the reaction Ni(cyclo[CCHCHCHCH])* → Ni* + cyclo[CCHCHCHCH]* on Ni/Si-terminated NiSi(010) (axes b < a < c)
functional: harmonic transition-state theory on rev-vdW-DF2
remark: this method missed its lab check on barriers; the saddle has no imaginary mode on a rigid slab
log10 of the forward rate constant in s⁻¹ (200 °C): 8.2
log10 of the forward rate constant in s⁻¹ (300 °C): 9.0
log10 of the forward rate constant in s⁻¹ (400 °C): 9.6
log10 of the backward rate constant in s⁻¹ (300 °C, per site at unit coverages): 7.6

a-Ga-Zn-O (cation ratio Ga:Zn = 1:1), Ga atom (bonded to 4 O; 3.28 Å from the defect) at an O vacancy holding one H (charge +1; as H on metal; the missing O was bonded to 2 Ga and 1 Zn; nearest metals Ga at 1.5 Å, Ga at 2.1 Å, Zn at 2.3 Å, Ga at 3.3 Å and Ga at 3.4 Å)
functional: r2SCAN
remark: not checked against measurements; a learned potential made the glass; without the cell's charged background, about 0.2 eV higher per unit of positive charge; with the core hole its sign may differ
initial-state Ga 1s binding-energy shift (relative to its element's mean in the defect-free film): -0.01 eV
initial-state Ga 1s binding-energy shift (relative to the same atom without the defect): 0.04 eV

Ru(Me-amd)(CO)2 adsorbed on Ru(10-15) precovered with 23.6 B per nm², 1.69 nm² cell, Me-amd: N,N'-dimethylacetamidinate
functional: r2SCAN+rVV10//rev-vdW-DF2
remark: the same calculation in rev-vdW-DF2 missed its lab check on clean surfaces; the search may have missed a lower arrangement of the layer
formation energy (against Ru(s), CH4(g), NH3(g), H2O(g) and H2(g)): 5.12 eV

a-SiO2 surface at a free OH coverage of 1.4 per nm², one impact of a neutral 25 eV Xe atom, incident along the normal, on a line that passes 0.34 Å from O 0.6 Å below the top and 1.46 Å from Si 1.2 Å below the top, slab at 0 K
functional: r2SCAN molecular dynamics
remark: not checked against measurements; a longer run might end differently; one trajectory, not a mean; a learned potential made the glass
relaxed depth of the Xe that stays (below the host's highest atom, negative above it): 0.5 Å
distance from the Xe that stays to the nearest O atom (after relaxing): 3.78 Å
number of the slab's bonds left broken (between the atoms that remain, after relaxing): 0.00

dissociation of adsorbed HI into adsorbed H and I on Al-terminated Ni2Al3(10-11)
functional: harmonic transition-state theory on RPBE//rev-vdW-DF2
remark: the saddle is mainly another motion than the bond's breaking
log10 of the forward rate constant in s⁻¹ (200 °C): 12.0
log10 of the forward rate constant in s⁻¹ (300 °C): 12.1
log10 of the forward rate constant in s⁻¹ (400 °C): 12.2
log10 of the backward rate constant in s⁻¹ (300 °C, per site at unit coverages): -6.6
log10 of the reaction probability per collision from the gas (300 °C): -2.2

metal–ferroelectric–metal stack (P4mm PbZr0.5Ti0.5O3 (001) film, IrAl (001) electrodes with Ir termination, short-circuited), 16 cation planes thick, ending in (Zr,Ti)O2 below and PbO above, ordered alloy, CsCl-type IrAl strained to fit the film, abrupt single-domain model
functional: LDA on r2SCAN+rVV10 geometries
remark: not checked against measurements; the electrode is strained by up to 5.7%; sensitive to the k-mesh; carriers spilled into the film in r2SCAN+rVV10, so barriers and fields reflect a pinned band edge, not the interface
difference between the polarities in the two interfaces' mean electron barrier (polarized up minus down): 0.51 eV

a shorted capacitor of polar (Pca21) Hf0.5Zr0.5O2 (001) between Ti-ended TiN(111) electrodes, 8 cation planes thick, ordered alloy, rock-salt TiN strained to fit the film, abrupt single-domain model, polarization counted from cubic fluorite, with 1/2 H added for each outermost cation at its top interface
functional: TASK on r2SCAN+rVV10 geometries
remark: not checked against measurements
difference between the polarities in the two interfaces' mean electron barrier (polarized up minus down): 0.63 eV

Mo(CH2CHCH2)(CO)2* dissociation into Mo(CH2CHCH2)(CO)* and CO* on Mo(111)
functional: r2SCAN+rVV10//rev-vdW-DF2
remark: this method puts whole depositions too far uphill
reaction energy (each species adsorbed separately): 0.11 eV

Zr in P63/mmc, Li(i) migration
functional: PBEsol on r2SCAN geometries
remark: not checked against measurements; activation energies built on it missed their lab check
migration barrier (along [001]): 0.06 eV
migration barrier (in all three dimensions): 0.26 eV

4H-SiC in P63mc, Sc on Si's site next to interstitial H, 4H polytype, charge 0, on the Si site with 4 C at 1.88 to 1.89 Å, atom: C with 1 H at 1.08 Å, 3 Si at 1.90 to 1.91 Å and 1 Sc at 2.16 Å, 1.1 Å from the defect
functional: PBEsol ΔSCF on r2SCAN geometries
remark: such values missed their lab check; it made C-H's shift too negative
core-level C 1s binding-energy shift (relative to the same site in the perfect crystal): 0.52 eV
core-level C 1s binding-energy shift (relative to the mean over C's sites in the perfect crystal): 0.49 eV

clean GaAs (110) facet, reaction GeH4(g) → GeH3* + H* (dissociative adsorption; GeH3 goes to the Ga atom and H to the As atom) at two bonded surface atoms (bare Ga and bare As), 1.35 nm² cell
functional: transition-state theory on ωB97M-V//r2SCAN+rVV10
remark: r2SCAN+rVV10 missed its lab check on barriers
log10 of the rate of crossing the barrier in s⁻¹ (from the gas at 1 Torr, per free site, 400 °C): -4.7
log10 of the rate of crossing the barrier in s⁻¹ (from the gas at 1 Torr, per free site, 550 °C): -3.1
log10 of the rate of crossing the barrier in s⁻¹ (from the gas at 1 Torr, per free site, 700 °C): -2.0
log10 of the rate constant of crossing the barrier in s⁻¹ (from the adsorbed state, 400 °C): 2.1
log10 of the rate constant of crossing the barrier in s⁻¹ (from the adsorbed state, 550 °C): 4.0
log10 of the rate constant of crossing the barrier in s⁻¹ (from the adsorbed state, 700 °C): 5.3

solution-phase oxidation by HO2⁻ of the Si–Si linkage in SiH(SiH3)2–SiH3 (a cluster mimicking silicon, with water as solvent), 1 further explicit water, etchant at 1 mol/L, multistep oxidation
functional: ωB97M-V/SMD//B3LYP-D4
remark: this method missed its lab check; with so few waters the separated reactants lie too high, so the etchant seems too reactive
Gibbs energy of the reactant complex relative to the separated reactants (25 °C): 28.1 kJ/mol
Gibbs energy of the intermediate relative to the separated reactants (with the bond whole, 25 °C): 4.8 kJ/mol
Gibbs energy of the second transition state relative to the separated reactants (Si-O forms, Si-Si breaks and O-O breaks, 25 °C): 29.6 kJ/mol
Gibbs energy of the product complex relative to the separated reactants (25 °C): -487.7 kJ/mol